Calculations on Pt(111)-supported Ta5 cluster (lowest heaped or upright form) with r2SCAN+rVV10 (remark: the program warned about an electronic state) yield a shortest Ta-Ta distance within the cluster of 2.68 Å, a shortest distance to a surface Pt atom of 2.48 Å, a net Bader charge on the cluster of 4.13 e, a net Hirshfeld spin moment on the cluster of 0.2 μB and an adhesion energy against the free cluster frozen in this shape (positive if bound) of 20.74 eV. Calculations on B_i in tetragonal NbAl3 (I4/mmm, no. 139) (most stable site, B next to 4 Al and 2 Nb) with DFT (r2SCAN) yield a Bader charge of B of -2.99 e and a Bader volume of B of 17.7 Å³. With rev-vdW-DF2//r2SCAN+rVV10, we obtain for initially bare anatase TiO2(001), after replacing 0.8 O per nm² by S (1.28 nm² cell) (remark: the starting surface has a lower form) a shift of the vacuum level from the unmodified surface (against the potential deep in the slab) of 0.30 eV. Calculations on Zn interstitial near the interface of noncrystalline SiO2 on noncrystalline InGaZnO4 (model 2) (0.7 Å into the amorphous SiO2 from interface 1, bonded to 4 O at charge +2, bonded to 4 O at charge 0) with TASK (remark: one site in one model; shallow levels aren't counted; includes a wider rearrangement of the stack) yield a stable charge with the Fermi level at the VBM of amorphous InGaZnO4 of 2 e and a stable charge with the Fermi level at the CBM of amorphous InGaZnO4 of 0.00 e. Calculations on a C atom (bonded to O and Mo; one of 5 alike) of intact adsorbed Mo(CO)6 on clean (001)-oriented monoclinic HfO2 surface (coverage 0.95 per nm²) with HSE06 ΔSCF on r2SCAN+rVV10 geometries (remark: its lab check passed, but had no case like this; the surface is metastable, as it has a lower form; a bond of the surface opens) yield a core-level C 1s binding energy (from the vacuum level of the adsorbate-free surface, calibrated to one measured line) of 292.41 eV. With r2SCAN+rVV10, we obtain for a single Bi adatom on uncoated InP(110) a distance to the nearest P atom (at its lowest site) of 2.71 Å, a height above the clean surface's outermost atom (at its lowest site) of 1.11 Å, a Bader charge (at its lowest site) of 0.12 e and a magnitude of its Hirshfeld spin moment (at its lowest site) of 0.61 μB. Calculations on the V_Mo-N_i associate in rhombohedral Al5Mo (R-3c, no. 167) with PBEsol + defect scattering theory (remark: not checked against measurements; probably only metastable against splitting into two defects) yield a residual resistivity in the dilute limit (averaged over directions) of 84.4 μΩ cm per at.%. Calculations on Sc_Hf in hafnon (HfSiO4) (net spin 1 μB at charge 0 and 0 μB at charge -1) with HSE06 + one-dimensional multiphonon theory (remark: the same atoms are lower as another defect; from an extrapolated curve; near or past the s-wave limit, so it only shows fast capture; such values missed their lab check badly, and real capture can be far faster) yield a direct multiphonon capture cross-section at 300 K (hole capture at charge -1) of 4.5e-14 cm², a direct multiphonon capture cross-section at 150 K (hole capture at charge -1) of 3.5e-14 cm², a direct multiphonon capture cross-section at 450 K (hole capture at charge -1) of 5.5e-14 cm², a direct multiphonon capture coefficient at 300 K (hole capture at charge -1) of 2.8e-07 cm³/s and an activation energy of the capture cross-section near 300 K (hole capture at charge -1) of 0.01 eV. Calculations on a free-standing [110] nanowire (d = 0.48 nm) of tetragonal W2N (I41/amd, no. 141) (9 atoms per repeat, as W6N3, 300 K, current along the wire) with DFT (r2SCAN) (remark: not checked against measurements; partly reconstructed from the ideal cut; magnetic here, unlike the bulk, perhaps spuriously; functionals differ widely on its moments; another spin state competes) yield a ballistic conductance (Fermi level shifted by -0.2 eV) of 0.985 G₀, a ballistic conductance (Fermi level shifted by -0.1 eV) of 0.997 G₀, a ballistic conductance (Fermi level shifted by +0.1 eV) of 0.843 G₀ and a ballistic conductance (Fermi level shifted by +0.2 eV) of 0.752 G₀. With CCSD(T)//ωB97X-D3(BJ), we obtain for the gas-phase reaction between CrO2Cl2 and SiH2Cl2 yielding the addition product CrO(SiH2ClO)Cl3 (remark: not checked against measurements; part of the path wasn't followed, so the barrier may be higher; its basis overbinds saddles with such heavy atoms, so the barrier is probably too low) an activation enthalpy at 298 K (from separated reactants, singlet path) of 133.8 kJ/mol. Calculations on the sublimation Ag2(C10H19N2)2(s) → Ag2(C10H19N2)2(g) (C10H19N2 has SMILES CC(C)(C)N=C1CCC(C)(C)[N-]1) (molecular crystal, space group P21/c, 2 formula units per primitive cell) with r2SCAN-D4//rev-vdW-DF2 (remark: the same calculation in rev-vdW-DF2 missed its lab check on differences between like compounds) yield a sublimation enthalpy at 298 K of 146.4 kJ/mol. Calculations on a Ga atom (neighbours O at 1.89, 1.96, 2.10, 2.17 and 2.27 Å; H at 1.63 Å; nearest metal Ga at 2.97 Å; 1.63 Å from the defect) at interstitial H (charge -1; as H on metal; nearest metals Ga at 1.6 Å, Zn at 2.2 Å, Ga at 2.5 Å, Zn at 2.9 Å and Zn at 3.0 Å) in a-Ga-Zn-O (cation ratio Ga:Zn = 1:1) with HSE06 on r2SCAN geometries (remark: such values missed their lab check; a learned potential made the glass; usually not the lowest form at this charge; the sign means little, as η is near 1) yield a quadrupole coupling C_Q of ⁷¹Ga of 34.4 MHz and a field-gradient asymmetry η of 0.97. Calculations on the band of the O-H stretch of OH bonded to Ga and In (one mode per cell) at the reacting site before the step O-H* + WF6 → O-WF5* + HF on InGaZnO4 (amorphous, surface OH: 6.9 nm⁻²) (1.2 nm² cell) with DFT (PBEsol) (remark: one small patch, and a learned potential made the glass) yield a mean length of the stretching bonds of 0.975 Å. Calculations on Sn migration by the interstitial mechanism in Nb2N (P-31m) with DFT (r2SCAN) (remark: not checked against measurements; a lower, disordered structure isn't counted) yield a migration barrier (within the (001) plane) of 0.96 eV, a migration barrier (in all three dimensions) of 2.06 eV, a solution energy at the highest saddle (against bulk Sn) of 9.19 eV, an energy of the true interstitial above the lowest form, where it takes a host atom's site of 0.32 eV and a migration barrier as a true interstitial, never resting on a host atom's site of 0.64 eV. Calculations on the gas-phase silylation MoOF4 + SiHCl3 → MoO(SiCl3)F3 + HF with CCSD(T)//ωB97X-D3(BJ) (remark: not checked against measurements) yield a reaction enthalpy at 298 K of 91.3 kJ/mol. Calculations on a Zn atom (bonded to 4 O; to 5 O without the defect; 2.71 Å from the defect) at an O vacancy (charge +2; the missing O was bonded to 2 Ga and 2 Zn; nearest metals Ga at 2.1 Å, Ga at 2.3 Å, Zn at 2.4 Å, Zn at 2.7 Å and Ga at 3.6 Å) in amorphous Ga-Zn oxide (Ga:Zn = 2:1) with DFT (r2SCAN) (remark: such values missed their lab check; a learned potential made the glass) yield a quadrupole coupling C_Q of ⁶⁷Zn of 20.3 MHz and a field-gradient asymmetry η of 0.25. Calculations on a single Cu adatom on Al(111) with Si in a quarter of its top layer with r2SCAN+rVV10 (remark: the added element's arrangement is assumed) yield a distance to the nearest Al atom (at the easiest hop's saddle) of 2.32 Å, a height above the clean surface's outermost atom (at the easiest hop's saddle) of 1.56 Å and a magnitude of its Hirshfeld spin moment (at the easiest hop's saddle) of 0.00 μB. With RPBE//rev-vdW-DF2, we obtain for the reaction Rh(C2H4)2(acac)* → Rh(CH3C(O)CHC(CH2)O)(C2H4)2* + H* on Rh(111) precovered with 5.1 C2H5 per nm² (1.57 nm² cell, acac: acetylacetonate) (remark: the barrier may be too high, as the path starts above the reactants' lowest state; the reactant is unbound in this method, so this means little) an activation barrier from the adsorbed reactant of 2.45 eV. With harmonic transition-state theory on rev-vdW-DF2, we obtain for the reaction Ni(CO)4* → Ni(CO)3* + CO* on Ni-terminated δ-Ni2Si(100) (axes b < a < c) precovered with 13.4 Si per nm² (1.05 nm² cell) (remark: this method missed its lab check on clean surfaces' barriers; the surface itself rearranges; may be too fast, as any rise to the separated fragments isn't counted) a log10 of the forward rate constant in s⁻¹ (200 °C) of 7.7, a log10 of the forward rate constant in s⁻¹ (300 °C) of 8.6 and a log10 of the forward rate constant in s⁻¹ (400 °C) of 9.2. Calculations on the reaction O-AlH2(NEtMe2)* + NH3 → O-AlH(NH2)(NEtMe2)* + H2 (co-reactant's ligand exchange; following O-H* + AlH3(NEtMe2) → O-AlH2(NEtMe2)* + H2; the grafted Al is bonded to one O of the surface) on OH-terminated α-cristobalite SiO2(101) with 4.9 OH nm⁻² as single silanols (1.63 nm² cell) with HSE06-D3(BJ)//r2SCAN+rVV10 yield a calculated gap of the thin slab with its surface states (before the step) of 6.37 eV, a highest occupied level of the slab (before the step, relative to vacuum) of -7.16 eV, a lowest unoccupied level of the slab (before the step, relative to vacuum) of -0.79 eV, a calculated gap of the thin slab with its surface states (at the transition state) of 6.44 eV, a calculated gap of the thin slab with its surface states (after the step, with any gaseous product gone) of 6.09 eV and a highest occupied level of the slab (after the step, with any gaseous product gone, relative to vacuum) of -6.74 eV. Calculations on the N_O-Hf_La associate in hexagonal La2O3 (charge 0, at a 4-fold site of O, C3v symmetry) with DFT (r2SCAN) yield a bond length N-Hf (at the defect) of 1.961 Å and a net spin moment of 0 μB. Calculations on the V_Zr-V_O associate in HfZrO4 (Pc, no. 7) (on the O site with 2 Hf + 1 Zr neighbours at a mean 2.11 Å, net spin 1 μB at charge +1 and 0 μB at charge 0, in a metastable form at charge 0) with DFT (r2SCAN) (remark: from an extrapolated curve; such values missed their lab check) yield a relaxation energy (charge +1, from the geometry of charge 0) of 1.11 eV and a Huang Rhys factor (charge +1, from the geometry of charge 0) of 28. Calculations on the gas-phase reaction Mn(OAc)2 → Mn(OAc) + OAc with a collision-limit estimate on ωB97M-V//PBE0-D3(BJ) (remark: not checked against measurements) yield a log10 of an upper bound on the high-pressure rate constant in s⁻¹ (200 °C) of -34.4, a log10 of an upper bound on the high-pressure rate constant in s⁻¹ (300 °C) of -25.1 and a log10 of an upper bound on the high-pressure rate constant in s⁻¹ (400 °C) of -18.5. With r2SCAN on r2SCAN+rVV10 geometries, we obtain for a C atom (bonded to 2 H, O and C; one of 4 alike) of intact adsorbed Si(OEt)4 on pristine MgO(100) (coverage 0.71 per nm²) a Bader charge of C (ground state) of 0.56 e, a Bader charge of C (with the core hole, counting its charge) of -0.57 e, an adsorbate's gain of Bader electrons with the core hole (which overstates the charge transfer) of 0.11 and a range of the initial-state C 1s shifts over the like atoms (highest less lowest) of 0.25 eV.